Relaxed structures from a DFT study of N on O's site near the interface of amorphous Al2O3 on amorphous InGa3Zn2O8

They can include metastable forms and reference structures, such as a clean host or a free molecule. Learned potentials proposed many of the starting structures, and made any amorphous part.

A periodic cell (Al52Ga30In10NO157Zn20, charge +1, net moment 2 μB), relaxed in r2SCAN:
270
Lattice="11 0 0 0 11 0 0 0 25.3497" pbc="T T T"
Ga 8.373 3.851 0.206
O 7.87 9.357 0.245
O 0.285 9.89 0.286
In 2.533 3.901 0.422
Zn 7.564 0.311 0.703
Zn 3.606 0.672 0.681
O 5.678 7.191 0.832
Ga 9.594 9.069 0.928
Ga 5.565 5.221 0.959
Ga 3.403 7.326 1.027
O 8.948 5.411 1.149
O 5.799 3.171 1.216
O 3.704 5.464 1.17
In 10.967 6.165 1.216
O 1.499 7.709 1.206
O 9.034 2.751 1.558
O 2.995 2.295 1.682
Zn 10.981 2.861 1.669
O 0.399 0.972 1.753
O 3.303 10.114 1.758
Zn 1.456 9.699 1.895
O 9.001 10.525 2.148
O 6.293 0.329 2.187
O 0.793 4.473 2.332
O 9.878 7.763 2.331
Ga 6.049 2.071 2.625
Zn 8.314 6.376 2.74
O 6.02 5.468 2.816
O 3.919 7.816 2.795
Ga 10.319 0.362 3.13
Zn 8.755 3.6 3.21
O 7.288 7.95 3.207
Ga 5.626 7.263 3.261
Ga 2.812 1.997 3.455
Ga 3.857 9.867 3.479
In 7.305 9.982 3.468
O 0.395 9.816 3.604
O 7.305 2.438 3.937
O 4.652 2.507 3.878
Zn 4.769 4.534 3.881
O 1.013 6.73 3.926
Ga 10.738 8.052 3.953
Ga 1.279 4.832 4.078
O 2.862 0.347 4.163
O 8.852 5.173 4.218
O 10.027 1.821 4.263
Zn 2.857 7.136 4.401
O 5.434 9.792 4.42
O 1.744 2.948 4.577
O 3.142 5.178 4.739
O 8.639 10.661 4.959
O 5.103 7.223 5.138
O 2.979 8.933 5.089
Zn 1.599 10.329 5.141
Ga 8.328 1.502 5.204
Ga 5.478 2.433 5.581
O 5.934 4.232 5.615
O 10.077 7.994 5.644
Zn 10.782 2.878 5.793
O 0.558 4.707 5.841
Ga 4.67 8.879 5.993
In 7.943 4.891 6.068
O 6.684 1.196 6.183
Zn 4.952 5.817 6.363
O 8.822 2.847 6.473
In 2.471 3.888 6.526
Zn 10.792 6.342 6.59
In 9.125 9.549 6.7
O 0.564 10.291 6.72
O 4.033 2.444 6.757
O 4.592 10.457 7.05
O 7.102 9.163 7.239
N 6.715 6.34 7.29
O 0.956 2.502 7.448
Ga 6.382 10.828 7.442
O 9.239 5.684 7.457
O 1.393 7.038 7.476
Zn 1.444 0.631 7.753
O 3.816 5.105 7.751
O 4.28 8.037 7.81
Ga 0.868 8.732 7.78
O 8.761 0.258 8.089
Ga 4.395 1.833 8.442
In 7.985 2.281 8.432
O 10.123 8.837 8.468
O 6.106 1.19 8.745
O 6.984 4.159 8.724
Zn 2.939 6.771 8.69
Ga 3.869 9.767 8.703
O 3.083 0.675 8.87
In 6.224 7.842 8.858
Ga 5.247 4.676 9.043
O 2.049 9.412 8.967
Ga 0.296 2.791 9.197
Zn 8.782 5.242 9.259
O 9.56 3.296 9.51
O 0.195 0.903 9.665
O 4.417 3.161 9.73
O 5.505 9.703 9.681
O 1.598 3.952 9.813
Ga 9.523 10.983 9.794
O 4.959 6.252 9.932
O 7.875 7.166 9.952
Ga 9.561 7.919 9.956
Zn 1.845 0.005 10.341
O 10.263 6.283 10.274
Zn 6.277 0.277 10.613
O 8.171 1.078 10.564
O 2.372 6.893 10.713
Ga 2.99 3.274 10.882
O 9.736 9.511 10.985
In 0.831 5.412 11.223
O 2.999 9.829 11.317
O 2.365 1.676 11.505
In 9.143 2.631 11.691
Ga 4.261 6.425 11.699
Zn 7.703 6.326 11.781
O 10.971 3.576 12.047
O 3.48 4.654 12.024
Ga 2.198 8.352 11.954
O 5.263 1.072 12.065
O 8.137 4.485 12.098
O 5.946 7.011 12.324
Zn 3.65 0.172 12.549
O 10.241 1.049 12.795
Ga 1.023 1.475 12.812
O 8.416 7.875 12.932
O 0.579 8.317 12.945
Ga 9.795 9.118 12.851
O 3.437 7.503 13.051
O 0.724 5.647 13.307
Ga 6.154 1.891 13.414
Ga 6.648 8.286 13.51
O 1.933 10.997 13.507
O 8.003 2.136 13.606
O 5.965 3.705 13.657
Al 0.155 4.069 13.838
Al 7.805 4.114 13.811
Zn 4.094 4.175 13.764
O 6.521 10.084 13.763
O 1.358 2.766 14.012
Al 0.719 7.082 14.272
O 9.701 10.032 14.438
Ga 9.416 0.952 14.579
O 9.519 4.046 14.557
O 7.48 5.636 14.759
Al 3.734 7.529 14.873
O 4.187 5.726 15.024
O 5.499 1.388 15.121
O 5.765 7.636 15.088
O 3.399 9.335 15.119
Al 2.024 10.478 15.165
O 2.076 6.851 15.319
O 10.325 7.3 15.287
Al 6.458 10.869 15.315
O 3.291 3.451 15.504
Al 5.87 5.81 15.62
Al 8.77 6.51 15.703
Al 1.497 2.523 15.8
O 0.82 4.304 15.822
O 8.057 0.392 15.9
O 10.545 1.922 15.85
Al 2.52 5.154 15.853
Al 9.966 9.006 15.946
O 2.32 0.969 16.042
O 0.694 9.662 16.044
O 8.289 8.233 16.089
Al 4.796 2.726 16.17
Al 9.845 3.589 16.358
O 5.843 4.146 16.47
O 5.766 9.821 16.526
Al 6.625 8.234 16.735
Al 4.102 9.381 16.765
O 8.147 2.89 16.938
O 9.031 5.204 16.905
O 4.088 7.659 17.01
O 6.727 6.392 17.167
Al 7.366 4.438 17.354
Al 8.035 1.231 17.47
O 2.633 5.307 17.6
O 4.373 1.972 17.666
O 2.941 10.218 17.663
O 1.613 2.592 17.757
Al 1.188 9.638 17.781
Al 2.749 1.05 17.917
Al 2.923 6.98 18.147
O 10.262 9.136 18.113
O 10.393 3.491 18.182
O 1.471 7.972 18.241
O 6.609 0.641 18.328
Al 1.278 4.348 18.365
O 9.436 0.836 18.479
Al 10.997 1.827 18.537
O 6.927 8.558 18.463
O 0.973 0.237 18.58
O 0.207 5.743 18.603
Al 7.331 6.854 18.927
Al 9.545 5.071 18.953
Al 10.83 7.452 18.965
O 7.593 4.794 19.076
O 9.076 6.879 19.081
Al 5.21 1.583 19.212
Al 9.535 10.268 19.349
Al 6.462 10.087 19.377
O 3.47 0.962 19.675
O 4.811 9.368 19.655
O 3.542 6.807 19.771
O 6.038 2.932 20.135
O 1.991 4.248 20.072
O 6.046 6.457 20.09
O 0.559 1.919 20.248
O 8.04 10.091 20.232
Al 1.078 0.168 20.476
Al 6.232 4.718 20.527
O 5.789 0.48 20.622
Al 4.99 7.845 20.638
O 2.198 9.754 20.6
O 9.867 4.706 20.676
O 0.264 7.512 20.687
Al 3.874 10.498 20.676
Al 3.03 5.51 20.829
O 10.528 10.343 20.773
Al 1.409 3.034 21.25
O 4.461 4.632 21.417
Al 6.649 1.83 21.48
Al 0.125 5.835 21.538
Al 1.816 8.156 21.536
O 6.327 8.582 21.639
O 1.88 6.257 21.93
O 3.68 8.174 21.899
Al 7.694 9.566 21.896
O 8.332 2.342 21.965
O 7.269 4.887 22.036
Al 8.954 4.209 22.141
O 1.099 0.417 22.277
O 2.784 2.449 22.262
O 0.513 3.989 22.39
O 4.011 10.921 22.492
Al 10.716 10.181 22.589
Al 4.22 3.403 22.673
O 9.188 9.055 22.719
O 9.865 6.027 22.778
O 7.193 0.092 22.861
O 5.709 2.464 22.851
Al 2.578 0.819 23.048
O 0.911 8.837 23.044
Al 8.53 1.355 23.454
Al 6.658 5.763 23.46
O 5.086 6.391 23.539
Al 9.324 7.471 23.549
Al 4.29 7.91 23.503
Al 5.468 10.79 23.539
O 10.033 0.473 23.881
O 9.336 3.743 23.928
Al 0.101 3.96 24.062
O 7.661 7.106 24.059
O 5.456 9.136 24.182
O 4.114 3.49 24.436
O 2.168 0.535 24.704
O 2.962 8.018 24.665
Al 5.764 2.592 24.771
O 6.704 4.562 24.833
Al 1.132 8.39 24.785
O 5.182 0.861 24.912
O 7.588 1.914 24.864
O 0.982 5.159 24.995
O 10.343 7.695 24.992
O 0.587 2.59 25.074
Al 6.655 8.181 25.088
Al 0.456 0.744 25.222

A periodic cell (Al52Ga30In10NO157Zn20, charge +3), relaxed in r2SCAN:
270
Lattice="11 0 0 0 11 0 0 0 25.3497" pbc="T T T"
Ga 8.463 3.881 0.133
O 0.339 10.001 0.224
In 2.552 3.944 0.309
O 7.897 9.361 0.272
Zn 7.569 0.355 0.652
Zn 3.678 0.806 0.66
Ga 5.614 5.099 0.944
O 6.128 7.032 0.927
Ga 9.661 9.155 0.893
O 3.77 5.514 1.095
O 9.002 5.461 1.094
Ga 3.238 7.287 1.058
O 5.813 3.16 1.196
In 10.988 6.241 1.207
O 1.475 7.84 1.254
O 9.117 2.775 1.458
Zn 0.066 2.979 1.564
O 0.446 1.075 1.707
O 3.007 2.4 1.659
Zn 1.432 9.948 1.847
O 3.247 10.412 1.911
O 9.087 10.594 2.086
O 6.448 0.487 2.217
O 0.802 4.583 2.324
O 9.924 7.871 2.359
Ga 6.129 2.207 2.708
Zn 8.45 6.469 2.712
O 4.075 7.891 2.671
Ga 5.773 7.2 2.798
O 5.953 5.357 2.89
Ga 10.326 0.509 3.096
Zn 8.942 3.577 3.146
In 7.422 9.997 3.331
Ga 2.838 2.073 3.411
O 7.307 7.932 3.41
Ga 3.896 9.766 3.443
O 0.451 9.997 3.608
O 4.682 2.496 3.934
Ga 10.894 8.174 3.926
O 7.356 2.747 3.969
Zn 4.713 4.486 3.996
O 1.15 6.845 3.955
Ga 1.26 4.936 4.067
O 9.105 5.222 4.082
O 9.95 1.943 4.209
O 5.516 10.042 4.291
O 3.176 0.551 4.477
O 1.71 2.97 4.519
Zn 3.024 7.162 4.588
O 3.102 5.189 4.75
O 3.021 9.022 4.918
O 8.622 10.789 4.885
Zn 1.708 10.383 5.119
Ga 8.082 1.573 5.211
O 4.997 7.281 5.382
Ga 4.695 1.215 5.462
O 10.177 8.107 5.613
Zn 10.893 2.815 5.657
O 0.527 4.735 5.815
Ga 5.328 9.018 5.823
In 8.252 4.867 5.892
O 5.444 4.253 5.984
O 6.433 1.062 6.106
O 8.732 2.811 6.504
In 2.503 3.989 6.513
N 6.156 5.118 6.495
In 8.986 9.533 6.546
Zn 10.784 6.381 6.567
O 3.811 2.304 6.745
O 0.596 10.419 6.654
O 6.934 9.143 6.847
O 4.592 10.344 6.985
Zn 4.809 6.558 7.111
O 0.911 2.574 7.396
O 9.139 5.889 7.39
O 1.355 7.16 7.381
Zn 1.471 0.747 7.676
Ga 0.751 8.849 7.666
Ga 6.452 10.782 7.663
O 8.412 0.16 8.048
O 3.632 5.185 7.963
Ga 4.293 1.852 8.442
In 7.864 2.395 8.426
O 10.003 8.994 8.406
O 4.325 7.864 8.526
Ga 3.82 9.727 8.632
O 6.028 1.349 8.727
O 6.824 4.268 8.711
O 3.07 0.571 8.831
Zn 2.568 6.838 8.845
O 1.98 9.321 8.934
Ga 0.148 2.803 9.096
Ga 5.073 4.627 9.162
Zn 8.616 5.344 9.152
O 0.069 0.889 9.51
O 9.449 3.382 9.469
O 5.63 9.958 9.53
Ga 9.424 10.952 9.679
O 4.216 3.106 9.779
O 1.412 3.939 9.833
O 7.777 7.169 9.9
Ga 9.449 7.978 9.866
O 10.194 6.351 10.111
In 5.853 7.934 10.086
Zn 1.75 10.91 10.241
O 4.993 5.94 10.412
O 8.141 1.139 10.487
Zn 6.233 0.514 10.62
O 2.186 6.802 10.804
Ga 2.742 3.173 10.89
O 9.653 9.529 10.949
In 0.527 5.349 11.234
O 3.026 9.754 11.236
O 2.191 1.525 11.427
In 9.085 2.609 11.696
Ga 3.773 6.148 11.752
Zn 7.747 6.399 11.906
Ga 2.161 8.378 12.004
O 5.18 1.109 12.098
O 10.893 3.511 12.093
O 8.146 4.543 12.119
O 6.046 7.545 12.124
O 3.18 4.435 12.166
Zn 3.584 0.149 12.484
O 10.174 0.953 12.781
Ga 0.947 1.373 12.832
Ga 9.822 9.205 12.846
O 3.428 7.434 13.024
O 8.5 7.911 13.016
O 0.565 8.325 12.962
O 0.585 5.637 13.296
Ga 6.143 1.843 13.459
O 1.905 10.898 13.476
O 7.989 2.126 13.595
O 5.963 3.682 13.621
Ga 6.748 8.468 13.564
Zn 4.1 4.049 13.8
Al 7.801 4.1 13.817
O 6.607 10.255 13.814
Al 0.142 4.026 13.89
O 1.337 2.685 13.994
Al 0.677 7.059 14.28
O 9.723 10.033 14.482
Ga 9.404 0.932 14.614
O 9.493 3.997 14.583
O 7.482 5.638 14.737
Al 3.752 7.496 14.864
O 4.212 5.696 14.975
O 5.791 7.649 15.03
O 3.413 9.303 15.076
O 5.508 1.42 15.184
Al 2.028 10.436 15.158
O 2.083 6.809 15.257
O 10.339 7.28 15.351
Al 6.478 10.928 15.412
O 3.282 3.424 15.52
Al 5.882 5.811 15.604
Al 8.768 6.506 15.713
Al 1.49 2.484 15.794
O 0.825 4.282 15.762
Al 2.517 5.131 15.827
O 10.546 1.906 15.867
O 8.088 0.403 15.962
O 2.325 0.933 16.022
Al 9.982 8.989 15.981
O 0.72 9.62 16.05
O 8.289 8.238 16.073
Al 4.792 2.74 16.218
Al 9.825 3.567 16.38
O 5.847 4.155 16.476
O 5.768 9.805 16.531
Al 6.64 8.23 16.732
Al 4.106 9.354 16.728
O 9.036 5.194 16.907
O 4.091 7.625 16.948
O 8.143 2.885 16.969
O 6.742 6.393 17.155
Al 7.373 4.439 17.362
Al 8.057 1.238 17.526
O 2.629 5.298 17.568
O 2.961 10.182 17.648
O 4.356 1.96 17.69
O 1.615 2.574 17.736
Al 1.206 9.607 17.784
Al 2.746 1.012 17.91
Al 2.949 6.961 18.13
O 10.283 9.123 18.118
O 10.399 3.481 18.2
O 1.488 7.938 18.246
O 6.612 0.628 18.335
Al 1.324 4.321 18.385
O 9.459 0.835 18.518
Al 0.019 1.816 18.547
O 6.961 8.552 18.455
O 1.004 0.221 18.568
O 0.247 5.698 18.703
Al 7.363 6.855 18.924
Al 9.565 5.049 18.993
Al 10.858 7.428 18.992
O 7.611 4.774 19.085
O 9.107 6.857 19.076
Al 5.195 1.556 19.217
Al 6.488 10.069 19.374
Al 9.568 10.256 19.363
O 3.463 0.916 19.686
O 3.615 6.789 19.732
O 4.852 9.336 19.666
O 2.118 4.197 20.036
O 6.032 2.91 20.128
O 6.1 6.454 20.101
O 0.616 1.914 20.243
O 8.066 10.068 20.238
Al 1.149 0.157 20.462
Al 6.253 4.706 20.509
O 5.786 0.446 20.62
O 2.241 9.712 20.6
O 0.267 7.506 20.718
Al 5.034 7.825 20.651
Al 3.915 10.459 20.69
O 9.837 4.726 20.755
Al 3.101 5.497 20.792
O 10.582 10.353 20.766
Al 1.519 3.007 21.229
O 4.532 4.663 21.442
Al 6.633 1.787 21.452
Al 0.21 5.801 21.54
Al 1.855 8.134 21.539
O 6.36 8.552 21.682
O 8.338 2.236 21.894
O 1.962 6.263 21.869
O 3.737 8.13 21.926
Al 7.745 9.519 21.898
O 7.293 4.836 22.017
Al 8.883 3.993 22.055
O 2.892 2.419 22.226
O 1.18 0.409 22.265
O 0.673 4.026 22.33
O 4.064 10.865 22.522
Al 10.782 10.192 22.569
Al 4.287 3.401 22.659
O 9.263 9.046 22.706
O 5.76 2.443 22.84
O 7.228 0.028 22.875
Al 2.654 0.82 23.037
O 10.254 6.034 23.006
O 0.965 8.847 23.043
Al 8.546 1.284 23.416
Al 6.738 5.736 23.448
Al 9.476 7.475 23.54
Al 4.331 7.894 23.541
Al 5.519 10.725 23.568
O 5.199 6.42 23.696
O 10.089 0.506 23.828
O 9.358 3.767 23.813
Al 0.092 4.269 23.94
O 7.797 7.072 23.968
O 5.507 9.086 24.26
O 4.186 3.497 24.421
O 2.223 0.665 24.704
Al 5.846 2.581 24.741
O 2.989 8.04 24.702
O 7.645 1.915 24.806
O 6.772 4.507 24.795
Al 1.166 8.473 24.786
O 5.265 0.842 24.918
O 0.607 2.772 24.976
O 1.076 5.309 24.995
O 10.387 7.792 25.034
Al 6.79 8.112 25.03
Al 0.49 0.89 25.138

A periodic cell (Al52Ga30In10NO157Zn20, charge +2, net moment 1 μB), relaxed in r2SCAN:
270
Lattice="11 0 0 0 11 0 0 0 25.3497" pbc="T T T"
Ga 8.414 3.814 0.167
O 7.841 9.357 0.273
O 0.362 9.886 0.298
In 2.56 3.849 0.381
Zn 7.31 0.275 0.569
Zn 3.675 0.631 0.705
O 5.606 7.136 0.717
Ga 9.62 9.106 0.897
Ga 5.67 5.215 0.955
O 8.986 5.403 1.059
Ga 3.514 7.297 1.069
O 5.855 3.182 1.208
In 10.998 6.174 1.171
O 1.577 7.678 1.238
O 3.755 5.338 1.349
O 9.077 2.734 1.531
Zn 0.014 2.881 1.634
O 0.464 1.004 1.744
O 3.08 2.289 1.7
O 3.401 10.05 1.778
Zn 1.542 9.653 1.893
O 6.316 0.396 2.235
O 9.074 10.49 2.157
O 0.805 4.5 2.314
O 9.908 7.77 2.276
Zn 8.351 6.354 2.639
Ga 6.065 2.141 2.671
O 6.034 5.435 2.849
O 4.012 7.725 2.871
Ga 10.379 0.369 3.093
O 7.32 7.907 3.114
Zn 8.814 3.52 3.197
Zn 4.31 4.608 3.271
In 7.372 9.951 3.372
Ga 2.856 1.988 3.477
Ga 5.704 7.193 3.476
Ga 3.963 9.838 3.51
O 0.48 9.84 3.591
O 4.656 2.676 3.886
Ga 10.714 8.126 3.895
O 7.281 2.516 4.028
O 0.962 6.775 3.997
Ga 1.199 4.874 4.063
O 8.963 5.157 4.099
O 2.985 0.344 4.173
O 9.975 1.795 4.235
Zn 2.793 7.204 4.415
O 5.558 9.713 4.39
O 1.723 2.949 4.543
O 3.113 5.236 4.677
O 8.568 10.641 4.975
O 3.14 8.927 5.128
Zn 1.721 10.293 5.134
Ga 8.279 1.46 5.239
O 5.38 7.182 5.325
Ga 5.551 2.595 5.573
O 10.02 8.074 5.567
Zn 10.807 2.795 5.726
O 0.465 4.695 5.795
O 6.087 4.327 5.909
In 8.071 4.845 5.921
Ga 4.921 8.892 6.052
Zn 4.737 5.682 6.222
O 6.67 1.278 6.281
Zn 10.769 6.411 6.437
O 8.877 2.832 6.48
In 2.372 3.884 6.478
O 0.581 10.408 6.633
O 4.054 2.602 6.738
In 8.892 9.419 6.652
O 4.625 10.541 7.008
O 6.875 9.051 7.13
O 9.085 5.972 7.261
O 0.951 2.511 7.413
O 1.23 7.187 7.427
O 3.426 5.313 7.629
Ga 6.393 10.851 7.633
Zn 1.526 0.668 7.681
Ga 0.752 8.887 7.706
O 4.303 8.071 7.841
O 8.468 0.145 8.076
Ga 4.372 1.959 8.418
In 7.987 2.283 8.389
N 6.326 5.374 8.46
O 10.026 9.015 8.479
Ga 3.88 9.859 8.613
O 7.287 4.478 8.749
O 3.099 0.743 8.848
O 6.082 1.415 8.808
Zn 2.672 7.09 8.776
In 6.123 7.791 8.903
O 2.063 9.447 8.857
Ga 4.584 4.948 9.036
Zn 9.119 5.252 9.019
Ga 0.303 2.749 9.172
O 9.575 3.306 9.407
O 5.604 9.896 9.5
O 0.153 0.864 9.559
O 4.252 3.292 9.715
Ga 9.492 10.931 9.718
O 1.508 3.976 9.841
O 4.474 6.5 10.036
O 7.761 7.479 10.041
Ga 9.494 8.02 9.968
O 10.06 6.321 10.297
Zn 1.827 10.998 10.292
O 8.209 1.116 10.504
Zn 6.283 0.394 10.619
O 1.869 7.051 10.643
Ga 2.867 3.299 10.951
O 9.794 9.559 11.016
In 0.667 5.447 11.243
O 2.974 9.81 11.27
O 2.291 1.655 11.476
In 9.131 2.621 11.709
Zn 7.82 6.331 11.718
Ga 4.348 6.403 11.882
Ga 2.119 8.355 11.939
O 5.237 1.088 12.077
O 10.931 3.595 12.058
O 8.14 4.48 12.104
O 3.439 4.675 12.067
O 6.034 6.936 12.366
Zn 3.646 0.128 12.52
O 10.232 1.041 12.813
Ga 1.014 1.433 12.844
O 8.471 7.868 12.943
Ga 9.816 9.151 12.886
O 3.414 7.522 13.023
O 0.575 8.365 13.037
O 0.641 5.67 13.33
Ga 6.141 1.895 13.432
Ga 6.716 8.258 13.54
O 1.951 10.973 13.504
O 7.989 2.125 13.598
O 5.956 3.711 13.658
Zn 4.075 4.126 13.787
Al 7.801 4.123 13.815
O 6.538 10.06 13.761
Al 0.144 4.069 13.866
O 1.362 2.762 13.999
Al 0.695 7.092 14.315
O 9.698 10.043 14.482
Ga 9.408 0.951 14.602
O 9.505 4.015 14.574
O 7.49 5.636 14.775
Al 3.734 7.531 14.875
O 4.191 5.723 15
O 5.495 1.377 15.127
O 5.766 7.628 15.086
O 3.41 9.329 15.118
Al 2.031 10.465 15.17
O 2.085 6.844 15.312
Al 6.463 10.856 15.312
O 10.328 7.296 15.363
O 3.294 3.44 15.514
Al 5.872 5.803 15.618
Al 8.764 6.513 15.742
Al 1.5 2.516 15.8
O 0.83 4.301 15.807
O 8.048 0.4 15.91
O 10.553 1.917 15.859
Al 2.524 5.152 15.85
O 2.325 0.962 16.037
Al 9.968 9.008 15.99
O 8.275 8.24 16.091
O 0.708 9.653 16.054
Al 4.802 2.716 16.183
Al 9.831 3.571 16.372
O 5.841 4.142 16.473
O 5.772 9.817 16.529
Al 6.618 8.228 16.747
Al 4.111 9.379 16.766
O 9.034 5.191 16.923
O 8.142 2.881 16.957
O 4.097 7.655 17.004
O 6.735 6.385 17.172
Al 7.363 4.433 17.363
Al 8.033 1.222 17.486
O 2.644 5.306 17.594
O 4.381 1.962 17.678
O 2.953 10.216 17.666
O 1.622 2.586 17.755
Al 1.204 9.632 17.786
Al 2.758 1.044 17.919
Al 2.937 6.976 18.148
O 10.268 9.132 18.108
O 10.403 3.484 18.184
O 6.613 0.625 18.343
O 1.485 7.968 18.253
Al 1.294 4.342 18.364
O 9.446 0.833 18.484
Al 0.007 1.821 18.54
O 6.934 8.549 18.472
O 0.983 0.23 18.585
O 0.224 5.735 18.608
Al 9.559 5.065 18.948
Al 7.345 6.849 18.934
Al 10.845 7.443 18.97
O 7.6 4.79 19.083
O 9.091 6.873 19.079
Al 5.22 1.567 19.222
Al 6.477 10.074 19.392
Al 9.557 10.267 19.353
O 3.48 0.952 19.686
O 4.824 9.36 19.658
O 3.571 6.802 19.767
O 6.064 2.915 20.133
O 2.025 4.237 20.059
O 6.073 6.455 20.111
O 8.064 10.083 20.234
O 0.578 1.913 20.251
Al 1.097 0.164 20.48
Al 6.257 4.706 20.517
O 5.808 0.466 20.638
Al 5.013 7.841 20.644
O 2.208 9.745 20.599
O 9.887 4.704 20.674
O 0.275 7.506 20.696
Al 3.883 10.481 20.678
Al 3.06 5.499 20.817
O 10.548 10.34 20.783
Al 1.449 3.027 21.234
O 4.487 4.609 21.395
Al 6.679 1.817 21.47
Al 0.154 5.822 21.536
Al 1.839 8.146 21.531
O 6.348 8.599 21.643
O 8.365 2.317 21.945
O 1.911 6.252 21.916
O 3.698 8.183 21.899
Al 7.734 9.559 21.896
O 7.306 4.859 22.024
Al 8.979 4.164 22.116
O 1.127 0.41 22.288
O 2.812 2.444 22.266
O 0.56 3.991 22.368
O 4.031 10.919 22.495
Al 10.754 10.167 22.596
Al 4.253 3.393 22.655
O 9.224 9.042 22.728
O 5.732 2.439 22.847
O 9.918 6.002 22.809
O 7.24 0.077 22.876
Al 2.607 0.818 23.049
O 0.959 8.83 23.054
Al 6.697 5.757 23.427
Al 8.587 1.359 23.453
O 5.119 6.366 23.454
Al 9.364 7.456 23.546
Al 4.311 7.878 23.493
Al 5.502 10.768 23.499
O 10.078 0.462 23.899
O 9.387 3.684 23.896
Al 0.142 3.974 24.033
O 7.691 7.101 24.054
O 5.464 9.124 24.172
O 4.159 3.483 24.429
O 2.242 0.55 24.721
Al 5.813 2.601 24.749
O 3.008 7.943 24.686
O 7.617 1.939 24.839
O 6.743 4.553 24.802
Al 1.195 8.373 24.789
O 5.291 0.817 24.935
O 1.044 5.159 24.977
O 10.385 7.715 24.987
O 0.656 2.603 25.054
Al 6.66 8.163 25.064
Al 0.515 0.74 25.221
